* diffusion of the pair of substitutional S and a vacancy on Si sites along the coincidence interface of Si-terminated CoSi2(111) with Si-terminated 3C-SiC(111), 9:13 lattice match, 13.9° rotation, strains of 1.5% and 1.5% in SiC: GGA-PBEsol (remark: the same calculation in r2SCAN missed its lab check; an idealized interface) E_seg relative to the same defect in bulk CoSi2 (negative = bound) -1.62 eV